Simulation summary

| Crystal | Symmetry | Theory | Cr orbital moment for magnetization along the c axis [Bohr magnetons] | Orbital magnetic moment of chromium with spins along the a axis [Bohr magnetons] |
|---|---|---|---|---|
| CrPdAl₂ | P4/mmm | r2SCAN + SOC | -0.002 | -0.008 |